Simulation summary

crystal & functional & remark & result \\
\hline
monolayer WSSe stacked on monolayer HfSe$_2$ & r2SCAN+rVV10 & - & interlayer binding energy per unit area 15.8 meV/Å^2; d$_{interlayer}$ 3.51 Å; interface dipole potential step -0.0697 eV \\
Fm-3m BaF2(111) on I-42d AgGaTe2(101), fit 2 & r2SCAN+rVV10 with HSE06 band edges & - & barrier height for holes going from BaF$_2$ to AgGaTe$_2$ -4.53 eV; barrier height for electrons going from AgGaTe$_2$ to BaF$_2$ 3.24 eV \\
Fd-3m NdPt2(110) on Ia-3 Ho2O3(110) & r2SCAN+rVV10 & - & shortest distance across the interface 2.27 Å; interfacial dipole energy 1.34 eV \\
F$\bar{4}$3m CuI (110) covered by P4$_2$/mnm IrO$_2$ (101) & r2SCAN+rVV10 & this method failed a lab check: work of separation & work of separation W$_{sep}$ 0.725 J/m^2 \\